First-principles data

[r2SCAN] Pb4ScNb3O13 (R3m, rhombohedral): net spin moment = 0.0 μ_B/atom
[HSE06] SnSi2O6 (C2/c, monoclinic): average volume per atom = 12 Å^3/atom
[r2SCAN] Mg2Sn5Te8 (P-3m1, trigonal): crystallographic density D_x = 5.89 g/cc, formation energy ΔE_cp relative to the most competing phases = 35 meV atom⁻¹, E_coh = 2.95 eV/atom, DOS at the Fermi level = 0.43 per eV per atom
[r2SCAN+rVV10] NaSn6Ge24WTe32 (R3m, rhombohedral) (remark: the magnetic order is undecided): maximum local magnetic moment = 1.88 μ_B, μ_0M_s = 0.02 T, E(lowest non-FM order) − E(FM) = 1 meV per magnetic atom
[a learned potential (on structures that it relaxed and DFT didn't)] MnF2 (Pbcn, orthorhombic), ion: F, by: vacancy, directions: 1: MLIP migration energy for vacancy-mediated F diffusion along the most favorable pathway = 0.42 eV
[r2SCAN] (0 0 1)-oriented TaW2Mo5Ge4Si12 surface (P4/mmm, tetragonal): E_surf = 1.5 J m-2
[r2SCAN] Sc2Si (Pnma): average volume per atom = 20 Å^3/atom
[r2SCAN] (0 1 0)-oriented Pt3Si surface (Cmcm, orthorhombic): ΔE_ads of undissociated H2O at the r²SCAN level = -0.42 eV
[r2SCAN] NbPd2Pt (I4/mmm, tetragonal): crystallographic density D_x = 13.49 g/cc, formation energy ΔE_cp relative to the most competing phases = 18 meV atom⁻¹, E_coh = 5.62 eV/atom, DOS at the Fermi level = 0.49 per eV per atom
[PBEsol] (1 0 0)-oriented Ba8Ga3 surface (P-1, triclinic): E_surf = 0.4 J m-2
[r2SCAN] (0001)-oriented NaTa(BO3)2 surface (R-3, rhombohedral): E_surf = 0.4 J m-2
[r2SCANh] Be11PtSe12 (Pmna, orthorhombic): theoretical lowest direct bandgap = 0.42 eV, crystallographic density D_x = 4.81 g/cc, formation energy ΔE_cp relative to the most competing phases = 214 meV atom⁻¹